Calculated properties

[r2SCAN+rVV10//rev-vdW-DF2] breakup of surface-bound ScCl3 into an adsorbed ScCl2 fragment and one chlorine adatom on the scandium/silicon-terminated (010) face of ScSi (c the shortest axis, b the longest) (remark: this method puts whole depositions too far uphill): reaction energy with each species adsorbed separately = 0.55 eV
[PBEsol (partly with r2SCAN force constants) + T-matrix and Boltzmann transport] hexagonal gallium nitride, Pd_Ga center, neutral charge state, spin moment 3 μB, defect density 1×10²⁰ cm⁻³, within the RTA at 300 K (remark: the same calculation in r2SCAN missed its lab check; leaves out scattering by the defect's spin or reorientation): vibrational frequency below which modes carry 50% of the phonon heat flux = 2.0 THz, phonon MFP at 50% thermal conductivity accumulation = 710 nm
[r2SCAN + one-dimensional multiphonon theory with HSE06 coupling] cubic indium(III) oxide, N_O-V_O complex, M_tot = 1 μ_B at q = +2, M_tot = 0 μ_B at q = +1, metastable state at q = +1 (remark: one charge is never the lowest (negative U); depends on where the coupling is taken; such values missed their lab check badly, and real capture can be far faster): electron-capture cross section of the +2 charge state at room temperature, direct multiphonon process = 4e-14 cm²
[r2SCAN meta-GGA] amorphous ternary oxide containing indium and zinc in a mole ratio of 1 to 2, Zn atom (neighbours O at 1.87 and 1.90 Å; nearest metal Zn at 2.64 Å; 2.28 Å from the defect) with the most spin in its sphere at an O vacancy holding one H (charge 0; as H on metal; the missing O was bonded to 1 In and 3 Zn; nearest metals Zn at 2.0 Å, Zn at 2.3 Å, Zn at 2.3 Å, In at 2.4 Å and Zn at 2.7 Å) (remark: a learned potential made the glass; it may ionize in a larger cell; this form is never the stable one in HSE06): s-orbital spin population in the atom's PAW sphere = 0.065 electrons, np↑ − np↓ within the atomic PAW sphere = 0.056 electrons, local d spin magnetization in the PAW sphere = 0.015 electrons
[rev-vdW-DF2] reaction Ni(CH2CHCH2)(Cp)* → Ni(CH2CHCH)(Cp)* + H* on Ni/Si-terminated NiSi(111) precovered with 2.6 H per nm², slab area 1.16 × 10⁻¹⁴ cm² per cell (remark: this method missed its lab check on clean surfaces' barriers; the layer rearranges into a higher form than its reference, and a lower one may exist; the surface itself rearranges): activation energy from the adsorbed reactant = 1.12 eV
[harmonic transition-state theory on RPBE//rev-vdW-DF2] N₂H₄* → NH₂NH* + H* on Mo(110) precovered with 1.1 C₆H₆/nm², 1.75 nm² surface supercell: log10 of the forward rate constant in s⁻¹ at 200 °C = 8.4, log10 of the forward rate constant in s⁻¹ at 300 °C = 9.2, log10 of the forward rate constant in s⁻¹ at 400 °C = 9.7, log10 of the backward rate constant in site⁻¹ s⁻¹ at 300 °C and unit coverages = -2.6
[PBEsol on r2SCAN+rVV10 geometries] shorted capacitor of wurtzite Al0.67Sc0.33N (0001) on Mo(110) and under Ti-ended TiN(111), 8 cation planes thick, ordered alloy with zigzag chains of the rarer cation, bcc Mo and rock-salt TiN strained to fit the film, abrupt single-domain model (remark: not checked against measurements; the top electrode is strained by up to 5.6%; such voltages were far off in lab checks, mostly with the wrong sign): built-in potential Vbi (n-type Schottky barrier at the top electrode minus that at the bottom, at D = 0) = -0.03 V
[r2SCAN ΔSCF] monoclinic HfO2 (space group P21/c), Zr on Hf's site next to interstitial N, charge -1, on the O site with 3 Hf at 2.04 to 2.14 Å, atom: N with 1 O at 1.51 Å, 2 Hf at 2.11 to 2.20 Å and 1 Zr at 2.22 Å, part of the defect (remark: such values missed their lab check): N 1s XPS chemical shift vs. N on the O site (q = -1) = 2.11 eV, N 1s BE shift due to initial-state effects, relative to the N-on-O defect at q = -1 = 1.89 eV, final-state screening term in ΔEB(N 1s) relative to N_O(q = -1) = 0.22 eV